orthorhombic Co4GeSi (Pmc21, No. 26), no spin; r2SCAN meta-GGA (remark: doubtful: it includes the strain energy of another functional's geometry); energy difference ΔE relative to the calculation started from ferromagnetic (FM) order: 72.59 meV per Co atom
orthorhombic PdCo3 (Imm2, No. 44), spins alternating (100) planes; DFT-LDA (remark: doubtful: it includes the strain energy of another functional's geometry); energy difference ΔE relative to the calculation started from ferromagnetic (FM) order: 241.8 meV per Co atom
orthorhombic Co3W (Pmmm, No. 47), no spin; r2SCAN meta-GGA (remark: doubtful: it includes the strain energy of another functional's geometry); energy difference ΔE relative to the calculation started from ferromagnetic (FM) order: 163.0 meV per Co atom
hexagonal PdCoSi (P-62m, No. 189), spins alternating (0001) planes; r2SCAN meta-GGA (remark: doubtful: it includes the strain energy of another functional's geometry); energy difference ΔE relative to the calculation started from ferromagnetic (FM) order: 23.40 meV per Co atom